Co4MnTa (F-43m), (2 1 0) surface; DFT-r2SCAN; work function: 4.20 eV
Mg2GaSbO6 (R3); DFT-r2SCAN; lattice thermal conductivity along a at 300 K by the Boltzmann equation in r2SCAN: 11.86 W/(m K); lattice thermal conductivity along b at 300 K by the Boltzmann equation in r2SCAN: 11.86 W/(m K); lattice thermal conductivity along c at 300 K by the Boltzmann equation in r2SCAN: 13.62 W/(m K); free path beyond which half of the heat is carried at 300 K by the Boltzmann equation in r2SCAN: 71.7 nm; mean lattice thermal conductivity with one isotope of each element at 300 K by the Boltzmann equation in r2SCAN: 12.56 W/(m K); share of the heat-carrying phonons' scattering that is by four-phonon collisions at 300 K by the Boltzmann equation in r2SCAN: 4.0 %
Ag2GaAlO4 (P-3m1); DFT-r2SCAN; lattice thermal conductivity along a at 300 K by the Boltzmann equation in r2SCAN: 28.24 W/(m K); lattice thermal conductivity along b at 300 K by the Boltzmann equation in r2SCAN: 28.24 W/(m K); lattice thermal conductivity along c at 300 K by the Boltzmann equation in r2SCAN: 26.30 W/(m K); free path beyond which half of the heat is carried at 300 K by the Boltzmann equation in r2SCAN: 41.8 nm; mean lattice thermal conductivity with one isotope of each element at 300 K by the Boltzmann equation in r2SCAN: 28.07 W/(m K); share of the heat-carrying phonons' scattering that is by four-phonon collisions at 300 K by the Boltzmann equation in r2SCAN: 11.9 %
Sc4Zn (I4/mmm); DFT-PBEsol; calculated band gap: 0.00 eV
Ba2NbO4 (I4/mmm); PBEsol, from the Fermi surface; mean plasma frequency: 3.17 eV
ScRuB2 (Pnma); DFT-r2SCAN; net moment: 0.00 μB per atom
Ga3LaZn (I4mm); DFT-r2SCAN; bulk modulus: 76 GPa
molybdenum digermanide (P6222); DFT-r2SCAN; density: 8.88 g/cm³; energy above competing phases: 93 meV/atom; cohesive energy: 4.51 eV/atom; states at Fermi level: 0.07 per eV per atom [experiment: MoGe2 (β, MoSi2 type, I4/mmm): density 8.91 g/cm³ (X-ray)]
Br3IrTe6 (R-3c); r²SCAN+rVV10; lattice thermal conductivity in its best direction at 300 K by the Boltzmann equation in r2SCAN: 2.18 W/(m K)
Zr4AlN2 (Cmcm), (130) surface; DFT-r2SCAN; surface energy: 1.70 J/m²
Mg3NiO4 (Pm-3m); DFT-HSE06; calculated least direct gap: 5.49 eV; density: 4.42 g/cm³; energy above competing phases: -5 meV/atom
AgBa2Cu (R3m); r²SCAN+rVV10; volume: 37.9 Å³ per atom
FeMn3 (Immm), (1 0 0) surface; r²SCAN+rVV10; work function: 3.91 eV
B-niobia (C2/c), temperature: 300; Boltzmann equation in the hybrid HSE06; mean lattice thermal conductivity at 300 K by the Boltzmann equation in HSE06: 6.81 W/(m K); lattice thermal conductivity in its worst direction at 300 K by the Boltzmann equation in HSE06: 5.53 W/(m K); ratio of the best direction's lattice thermal conductivity to the worst's at 300 K by the Boltzmann equation in HSE06: 1.44; mean width of the phonons, as a share of their frequency, at 300 K by the Boltzmann equation in HSE06: 2.20 %; share of the lattice thermal conductivity that is tunnelling between modes at 300 K by the Boltzmann equation in HSE06: 8.00 % [experiment: Nb2O5 (amorphous): thermal conductivity 1.1 W/(m K) (film, 298 K, after heating to 500 C, picosecond thermoreflectance)]
AsCs2Li2 (P-3m1); DFT-r2SCAN; width of the clear window above the lowest plasmon: 0.02 eV; width of the hyperbolic range of photon energy: 0.32 eV; chroma C*: 12; lightness L*: 44; redness a*: 10; yellowness b*: -6
Ag2HgGeTe2Se2 (C2); r²SCAN+rVV10; bulk modulus: 33 GPa